decomposition of adsorbed CHCHCCHC to adsorbed CHCCHC and adsorbed CH on the Rh(100) surface | RPBE//rev-vdW-DF2 | activation barrier from the adsorbed reactant 1.03 eV
splitting of chemisorbed AlF₂ into adsorbed AlF and a fluorine adatom on Al-terminated NiAl(100) | rev-vdW-DF2 (remark: this method missed its lab check) | activation barrier from the adsorbed reactant 0.40 eV